With transition-state theory on HSE06-D3(BJ)//r2SCAN+rVV10, we obtain for the etch step (*Si)2(*SiH)SiF + HF(g) → (*Si)2SiF2 + *SiH2 (HF breaking the Si-Si dimer bond) on dimer-reconstructed Si(100)-(2×1) surface with each dimer atom capped by one H (simulation cell with a 1.18 nm² cross-section parallel to the surface) (remark: r2SCAN+rVV10 missed its lab check on barriers) a log10 of the rate of crossing the barrier in s⁻¹ (from the gas at 1 Torr, per free site, 25 °C) of -16.8, a log10 of the rate of crossing the barrier in s⁻¹ (from the gas at 1 Torr, per free site, 250 °C) of -8.2, a log10 of the rate of crossing the barrier in s⁻¹ (from the gas at 1 Torr, per free site, 600 °C) of -3.5, a log10 of the rate constant of crossing the barrier in s⁻¹ (from the adsorbed state, 25 °C) of -12.2, a log10 of the rate constant of crossing the barrier in s⁻¹ (from the adsorbed state, 250 °C) of -1.6 and a log10 of the rate constant of crossing the barrier in s⁻¹ (from the adsorbed state, 600 °C) of 4.0.